Calculations on a Ga atom (bonded to 4 O; 3.80 Å from the defect) at an O vacancy holding two H (charge 0; as two H on metals; the missing O was bonded to 3 In and 1 Ga; nearest metals Ga at 1.9 Å, In at 2.2 Å, In at 2.3 Å, In at 2.5 Å and In at 3.4 Å) in In-Ga-O in the amorphous phase (In:Ga at. ratio 2:1) with r2SCAN meta-GGA (remark: not checked against measurements; a learned potential made the glass; with the core hole its sign may differ) yield a Ga 1s binding energy shift in the initial-state approximation, relative to the Ga mean in the pristine film of 0.33 eV and an initial-state chemical shift of the Ga 1s XPS binding energy from the same atom's defect-free value of 0.01 eV.